La4FeAg2 (space group C2/m), under an applied pressure of 6 GPa / optB88-vdW / DOS within ~0.2 eV of E_F 0.977 states/eV per atom
CuIn2Bi (space group R3m), under an applied pressure of 6 GPa / r2SCAN meta-GGA / DOS within ~0.2 eV of E_F 0.387 states/eV per atom / average Fermi velocity 9.865 10⁵ m/s
Hf5ZrSe3 (space group R3) / HISS / DOS within ~0.2 eV of E_F 0.229 states/eV per atom
Sn2Si3 (space group Imma), on the lattice of Ge2Si3 / AM05 / DOS within ~0.2 eV of E_F 0.085 states/eV per atom
Ag7Pb3 (space group C2/m) / DFT (PBEsol) / DOS within ~0.2 eV of E_F 0.320 states/eV per atom / G_H 15.30 GPa / modulus of elasticity (Hill average) 43.15 GPa / Poisson's ratio (Voigt–Reuss–Hill average) 0.410 / polycrystalline longitudinal sound velocity 2.961 km/s / transverse elastic wave velocity in the polycrystal 1.157 km/s
Hg8Ag (space group I4/mmm), at the lattice parameters of Au8Ag / MGGAC / DOS within ~0.2 eV of E_F 0.306 states/eV per atom
Si5C3 (space group P-4m2), on the lattice of Ge5C3 / GFN1-xTB (tight binding) / DOS within ~0.2 eV of E_F 0.449 states/eV per atom
TaNbVN3 (space group P3m1), +1% (0001) biaxial strain / DFT (PBEsol) / DOS within ~0.2 eV of E_F 0.142 states/eV per atom / energy relative to the unstrained structure 4.505 meV atom⁻¹ / mean in-plane stress σ_∥ (positive = tensile) 7.529 GPa
Ru3AlCo3 (space group R3m), uniaxial strain ∥ [0001]: -3.6%, transverse dimensions constant / r2SCAN meta-GGA (remark: not the ground state) / DOS within ~0.2 eV of E_F 0.864 states/eV per atom / spin polarization near E_F -25.52 % / highest spin moment of any atom 2.047 Bohr magnetons
Ti4MoGeSi2 (space group Imm2), +2.4% biaxial strain in the (001) plane / DFT-LDA / DOS within ~0.2 eV of E_F 0.642 states/eV per atom
L11 silver antimony telluride / WC / DOS within ~0.2 eV of E_F 0.271 states/eV per atom / average Fermi velocity 6.998 10⁵ m/s / G_H 23.70 GPa / modulus of elasticity (Hill average) 63.59 GPa / energy difference ΔE with respect to the Amm2 phase -71.97 meV atom⁻¹ / Poisson's ratio (Voigt–Reuss–Hill average) 0.342
Ti2SiCrC4 (space group P3m1) / DFT (PBEsol) / DOS within ~0.2 eV of E_F 0.295 states/eV per atom / spin polarization near E_F 5.38 % / G_H 59.04 GPa / modulus of elasticity (Hill average) 160.1 GPa / elastic stiffness constant C11 291.5 GPa / elastic stiffness constant C12 138.4 GPa
Cr8Ni (space group I4/mmm) / HSE06 hybrid DFT / DOS within ~0.2 eV of E_F 0.680 states/eV per atom
CaAgSb (space group P-6m2) / DFT (PBEsol) / DOS within ~0.2 eV of E_F 0.185 states/eV per atom
Sr2CoO2Cl2 (space group I4/mmm) / r2SCAN+rVV10 / DOS within ~0.2 eV of E_F 0.084 states/eV per atom / spin polarization near E_F -31.42 % / highest spin moment of any atom 2.518 Bohr magnetons
PtAgCu6 (space group P4/mmm) / BEEF-vdW (remark: doubtful) / DOS within ~0.2 eV of E_F 0.268 states/eV per atom
BaAg2Pd (space group Cmcm), +1.6% biaxial strain in the (100) plane, other dimensions held / DFT (PBEsol) / DOS within ~0.2 eV of E_F 0.378 states/eV per atom / energy relative to the unstrained structure 2.509 meV atom⁻¹ / mean in-plane stress σ_∥ (positive = tensile) 1.220 GPa
Ta3Mo5 (space group Imm2), -1% biaxial strain in the (100) plane / r2SCAN meta-GGA / DOS within ~0.2 eV of E_F 0.466 states/eV per atom / energy relative to the unstrained structure 5.348 meV atom⁻¹ / mean in-plane stress σ_∥ (positive = tensile) -5.146 GPa
Hf5C4P (space group Immm) / r2SCAN meta-GGA / DOS within ~0.2 eV of E_F 0.146 states/eV per atom / G_H 168.2 GPa / modulus of elasticity (Hill average) 400.4 GPa / Poisson's ratio (Voigt–Reuss–Hill average) 0.191 / polycrystalline longitudinal sound velocity 6.085 km/s / transverse elastic wave velocity in the polycrystal 3.762 km/s
molybdenum diphosphide (space group C2/m), uniaxial strain ∥ [001]: +2.4%, transverse dimensions constant / r2SCAN+SOC / DOS within ~0.2 eV of E_F 0.208 states/eV per atom / energy relative to the unstrained structure 9.567 meV atom⁻¹ / uniaxial tensile stress (negative in compression) 8.713 GPa
RuRhPtAl (space group F-43m), on the lattice of RuCoPtAl / WC / DOS within ~0.2 eV of E_F 1.331 states/eV per atom / average Fermi velocity 2.314 10⁵ m/s
La2Cu2Au3 (space group C2/m), at the lattice parameters of La2Pd2Au3 / vdW-DF2 / DOS within ~0.2 eV of E_F 0.652 states/eV per atom
AgZrNO (space group P4/mmm) / r2SCAN-L / DOS within ~0.2 eV of E_F 0.242 states/eV per atom / average Fermi velocity 5.778 10⁵ m/s
Ir4Al5 (space group P-1), on the lattice of Ag4Al5 / r2SCAN meta-GGA / DOS within ~0.2 eV of E_F 0.670 states/eV per atom
tin monosulfide (space group P-6m2) / MS-PBEl / DOS within ~0.2 eV of E_F 0.212 states/eV per atom / average Fermi velocity 6.828 10⁵ m/s
MoFeIr2 (space group Pmmm) / rSCAN (remark: not the ground state) / DOS within ~0.2 eV of E_F 0.651 states/eV per atom / average Fermi velocity 4.818 10⁵ m/s / spin polarization near E_F -22.93 % / highest spin moment of any atom 2.993 Bohr magnetons
Au5Zn4Ge (space group P4/mmm), under an applied pressure of 8 GPa / DFT-LDA / DOS within ~0.2 eV of E_F 0.214 states/eV per atom
HgPbZn2Te4 (space group C2/m) / DFT-LDA / DOS within ~0.2 eV of E_F 0.336 states/eV per atom
Rh3In4 (space group R-3m) / HSE06 hybrid DFT / DOS within ~0.2 eV of E_F 0.387 states/eV per atom
Pb2Sn2MgS5 (space group R3m), at 8 GPa / DFT (PBEsol) / DOS within ~0.2 eV of E_F 0.068 states/eV per atom
MoRu3Si2 (space group P4/mmm) / r2SCAN-L / DOS within ~0.2 eV of E_F 0.420 states/eV per atom
V2CrFe (space group Fm-3m), [110]–[001] shear strain: +1.5% / DFT (PBEsol) / DOS within ~0.2 eV of E_F 0.501 states/eV per atom / average Fermi velocity 2.766 10⁵ m/s / energy relative to the unstrained structure 0.654 meV atom⁻¹ / τ 1.213 GPa